Relaxed structures from a DFT study of these cases:
- a layer of atomic F on the Si-terminated hexagonal MoSi2(10-11) surface; 5.6 F atoms/nm²
- subsurface interstitial F under the Si-terminated hexagonal MoSi2(10-11) surface
- inward diffusion of F at the Si-terminated hexagonal MoSi2(10-11) surface
- outward diffusion of F at the Si-terminated hexagonal MoSi2(10-11) surface
- the transition state for diffusion of F into the Si-terminated hexagonal MoSi2(10-11) surface

They can include metastable forms, forms that only their symmetry keeps from distorting, and reference structures, such as a clean host or a free molecule. Many lattices were held, and may come from another functional. Learned potentials proposed many of the starting structures, and made any amorphous part.

A slab (4 F, 18 Mo and 40 Si atoms), relaxed in rev-vdW-DF2 with the first 18 atoms held:
62
Lattice="8.0505 0 0 -2.6412 8.8361 0 0 0 23.8" pbc="T T F"
Si 4.406 2.539 5.5
Si 6.859 3.272 5.518
Si 3.085 6.957 5.5
Si 5.538 7.69 5.518
Si 1.932 0.578 6.096
Si 0.611 4.996 6.096
Mo 4.406 0.114 6.648
Si 6.879 0.835 6.639
Mo 3.085 4.532 6.648
Si 5.559 5.253 6.639
Mo 0.622 2.592 7.217
Mo -0.699 7.01 7.217
Si 3.085 2.107 7.795
Mo 5.548 2.862 7.786
Si 1.764 6.525 7.795
Mo 4.228 7.28 7.786
Si 0.632 0.189 8.338
Si -0.689 4.607 8.338
Si 5.498 0.48 8.899
Si 1.75 4.174 8.873
Si 4.18 4.895 8.896
Si 0.428 8.595 8.871
Si 7.305 2.184 9.504
Si 5.989 6.605 9.502
Si 4.204 2.446 10.05
Si 2.885 6.857 10.046
Mo 1.73 1.723 10.069
Mo 0.411 6.139 10.065
Mo 5.978 4.21 10.618
Mo 4.657 8.625 10.612
Mo 4.179 0.047 11.191
Si 0.405 3.711 11.215
Mo 2.871 4.457 11.193
Si -0.914 8.129 11.217
Si 5.948 1.785 11.77
Si 4.638 6.198 11.76
Si 0.344 1.349 12.312
Si -0.96 5.767 12.296
Si 2.806 2.077 12.393
Si 1.484 6.513 12.371
Si 3.269 8.224 12.996
Si 4.584 3.814 13.069
Mo -0.994 3.332 13.382
Mo -2.286 7.748 13.371
Si 1.499 4.034 13.552
Si 0.18 8.474 13.576
Mo 3.29 5.823 14.035
Mo 4.65 1.416 14.078
Mo 1.4 1.661 14.508
Mo 0.094 6.024 14.514
Si 7.099 0.737 14.692
Si 5.745 5.313 14.701
Si 3.148 3.286 15.319
Si 1.866 7.743 15.309
Si 0.189 3.605 15.742
Si 4.456 7.394 15.733
Si 6.046 2.726 15.795
Si -1.289 7.496 15.876
F 5.437 4.523 16.317
F 1.674 0.249 16.426
F 3.142 3.545 16.938
F 1.755 8.097 16.912

A slab (4 F, 18 Mo and 40 Si atoms), relaxed in rev-vdW-DF2 with the first 18 atoms held:
62
Lattice="8.0505 0 0 -2.6412 8.8361 0 0 0 23.8" pbc="T T F"
Si 4.406 2.539 5.5
Si 6.859 3.272 5.518
Si 3.085 6.957 5.5
Si 5.538 7.69 5.518
Si 1.932 0.578 6.096
Si 0.611 4.996 6.096
Mo 4.406 0.114 6.648
Si 6.879 0.835 6.639
Mo 3.085 4.532 6.648
Si 5.559 5.253 6.639
Mo 0.622 2.592 7.217
Mo -0.699 7.01 7.217
Si 3.085 2.107 7.795
Mo 5.548 2.862 7.786
Si 1.764 6.525 7.795
Mo 4.228 7.28 7.786
Si 0.632 0.189 8.338
Si -0.689 4.607 8.338
Si 5.501 0.469 8.9
Si 1.748 4.17 8.883
Si 4.171 4.914 8.907
Si 0.426 8.593 8.867
Si 7.326 2.185 9.492
Si 5.971 6.606 9.522
Si 4.195 2.443 10.033
Mo 0.38 6.12 10.026
Mo 1.747 1.731 10.08
Si 2.886 6.865 10.104
Mo 5.97 4.21 10.606
Mo 4.683 8.637 10.629
Mo 4.174 0.033 11.17
Si 0.426 3.711 11.221
Mo 2.863 4.515 11.245
Si -0.906 8.113 11.241
Si 5.951 1.875 11.69
Si 4.677 6.171 11.838
Si 0.393 1.356 12.346
Si 1.352 6.452 12.28
Si 2.816 2.098 12.416
Si -0.98 5.705 12.362
Si 3.512 8.592 12.856
Si 4.656 3.757 13.086
Mo -0.911 3.315 13.363
Mo -2.202 7.7 13.471
Si 0.221 8.481 13.542
Si 1.603 4.079 13.607
F 2.724 7.229 13.631
Mo 4.66 1.382 14.07
Mo 3.606 5.537 14.384
Mo 1.407 1.682 14.568
Mo 0.177 6.064 14.62
Si 5.961 5.16 14.76
Si 7.08 0.595 14.909
Si 3.336 3.221 15.465
Si 6.088 2.669 15.73
Si 1.629 8.03 15.694
Si 0.204 3.704 15.769
Si -1.269 7.535 15.939
Si 4.499 7.303 15.962
F 1.701 0.327 16.441
F 3.301 3.237 17.113
F 1.574 8.362 17.293

A slab (4 F, 18 Mo and 40 Si atoms), relaxed in rev-vdW-DF2 with the first 18 atoms held:
62
Lattice="8.0505 0 0 -2.6412 8.8361 0 0 0 23.8" pbc="T T F"
Si 4.406 2.539 5.5
Si 6.859 3.272 5.518
Si 3.085 6.957 5.5
Si 5.538 7.69 5.518
Si 1.932 0.578 6.096
Si 0.611 4.996 6.096
Mo 4.406 0.114 6.648
Si 6.879 0.835 6.639
Mo 3.085 4.532 6.648
Si 5.559 5.253 6.639
Mo 0.622 2.592 7.217
Mo -0.699 7.01 7.217
Si 3.085 2.107 7.795
Mo 5.548 2.862 7.786
Si 1.764 6.525 7.795
Mo 4.228 7.28 7.786
Si 0.632 0.189 8.338
Si -0.689 4.607 8.338
Si 5.5 0.486 8.888
Si 1.748 4.171 8.876
Si 4.183 4.892 8.901
Si 0.416 8.602 8.853
Si 7.3 2.183 9.513
Si 5.986 6.597 9.529
Si 2.9 6.864 9.996
Mo 1.738 1.726 10.077
Si 4.232 2.439 10.053
Mo 0.413 6.129 10.08
Mo 5.963 4.201 10.643
Mo 4.701 8.635 10.561
Mo 4.119 0.132 11.089
Si 0.383 3.657 11.243
Mo 2.852 4.444 11.19
Si -0.903 8.101 11.271
Si 5.97 1.675 11.849
Si 4.584 6.239 11.802
Si -1.058 5.751 12.348
Si 0.326 1.262 12.395
Si 2.785 2.081 12.394
Si 1.388 6.087 12.417
F 2.346 7.615 12.413
Si 4.577 3.784 13.02
Mo -0.978 3.3 13.426
Mo -2.26 7.692 13.474
Si 1.558 3.943 13.674
Si 0.143 8.499 13.669
Si 3.488 8.307 13.937
Mo 4.599 1.417 14.112
Mo 3.315 5.675 14.24
Mo 1.454 1.662 14.588
Mo 0.12 5.981 14.554
Si 5.778 5.162 14.762
Si 7.127 1.329 15.084
Si 1.737 7.631 15.436
Si 3.239 3.345 15.47
Si 0.176 3.601 15.832
Si 5.806 3.084 15.925
Si -1.271 7.506 15.869
Si 4.555 6.986 15.996
F 1.693 0.145 16.616
F 1.85 8.11 16.997
F 3.091 3.524 17.109

A slab (4 F, 18 Mo and 40 Si atoms), relaxed in rev-vdW-DF2 with the first 18 atoms held:
62
Lattice="8.0505 0 0 -2.6412 8.8361 0 0 0 23.8" pbc="T T F"
Si 4.406 2.539 5.5
Si 6.859 3.272 5.518
Si 3.085 6.957 5.5
Si 5.538 7.69 5.518
Si 1.932 0.578 6.096
Si 0.611 4.996 6.096
Mo 4.406 0.114 6.648
Si 6.879 0.835 6.639
Mo 3.085 4.532 6.648
Si 5.559 5.253 6.639
Mo 0.622 2.592 7.217
Mo -0.699 7.01 7.217
Si 3.085 2.107 7.795
Mo 5.548 2.862 7.786
Si 1.764 6.525 7.795
Mo 4.228 7.28 7.786
Si 0.632 0.189 8.338
Si -0.689 4.607 8.338
Si 5.501 0.489 8.886
Si 1.753 4.171 8.883
Si 4.179 4.897 8.898
Si 0.423 8.595 8.873
Si 7.302 2.187 9.503
Si 5.988 6.592 9.519
Si 2.893 6.87 10
Mo 1.74 1.727 10.066
Si 4.228 2.426 10.062
Mo 0.419 6.134 10.105
Mo 4.7 8.639 10.544
Mo 5.954 4.203 10.626
Mo 4.147 0.099 11.143
Si 0.381 3.689 11.211
Mo 2.854 4.467 11.213
Si -0.914 8.092 11.255
Si 5.973 1.675 11.835
Si 4.576 6.28 11.771
Si 0.316 1.285 12.32
Si -1.059 5.748 12.325
Si 2.786 2.074 12.38
Si 1.446 6.227 12.464
F 2.479 7.658 12.534
Si 4.589 3.808 13.011
Mo -0.974 3.332 13.388
Mo 5.753 7.667 13.472
Si 1.507 3.908 13.563
Si 0.082 8.515 13.585
Mo 4.568 1.45 14.124
Mo 3.263 5.578 14.332
Si 6.94 0.733 14.519
Mo 1.357 1.611 14.518
Mo 0.086 6.074 14.613
Si 5.732 5.201 14.814
Si 1.977 7.921 15.051
Si 3.239 3.199 15.4
Si 5.914 2.9 15.751
Si 0.14 3.422 15.78
Si 4.342 7.377 15.786
Si -1.404 7.532 15.925
Si 1.738 5.417 16.289
F 1.582 0.259 16.519
F 3.215 3.178 17.07
F 1.898 5.673 17.873

A slab (4 F, 18 Mo and 40 Si atoms), relaxed in rev-vdW-DF2 with the first 18 atoms held:
62
Lattice="8.0505 0 0 -2.6412 8.8361 0 0 0 23.8" pbc="T T F"
Si 4.406 2.539 5.5
Si 6.859 3.272 5.518
Si 3.085 6.957 5.5
Si 5.538 7.69 5.518
Si 1.932 0.578 6.096
Si 0.611 4.996 6.096
Mo 4.406 0.114 6.648
Si 6.879 0.835 6.639
Mo 3.085 4.532 6.648
Si 5.559 5.253 6.639
Mo 0.622 2.592 7.217
Mo -0.699 7.01 7.217
Si 3.085 2.107 7.795
Mo 5.548 2.862 7.786
Si 1.764 6.525 7.795
Mo 4.228 7.28 7.786
Si 0.632 0.189 8.338
Si -0.689 4.607 8.338
Si 5.501 0.49 8.886
Si 1.75 4.174 8.871
Si 4.174 4.904 8.899
Si 0.427 8.589 8.893
Si 7.305 2.185 9.5
Si 5.987 6.602 9.524
Si 2.892 6.874 10.019
Mo 1.748 1.722 10.071
Si 4.226 2.417 10.066
Mo 0.41 6.14 10.085
Mo 4.692 8.641 10.544
Mo 5.949 4.206 10.612
Mo 4.183 0.078 11.187
Si 0.375 3.691 11.209
Mo 2.831 4.482 11.187
Si -0.893 8.114 11.282
Si 5.973 1.677 11.816
Si 4.582 6.294 11.772
Si 0.326 1.298 12.312
Si -1.076 5.741 12.318
Si 2.754 2.089 12.394
Si 1.343 6.277 12.409
F 2.516 7.609 12.75
Si 4.578 3.855 12.967
Mo 7.041 3.308 13.368
Mo -2.235 7.713 13.444
Si 1.483 3.98 13.551
Si 0.182 8.495 13.692
Mo 4.546 1.544 14.096
Mo 3.296 5.732 14.12
Si 6.914 0.706 14.417
Mo 1.342 1.669 14.522
Mo 0.06 5.99 14.584
Si 5.714 5.187 14.781
Si 3.218 3.396 15.315
Si 5.916 2.975 15.748
Si 0.13 3.587 15.732
Si 4.38 7.417 15.698
Si 2.269 8.737 15.841
Si -1.375 7.497 15.905
Si 1.904 6.372 16.169
F 1.627 0.233 16.488
F 3.184 3.476 16.963
F 2.078 6.04 17.745
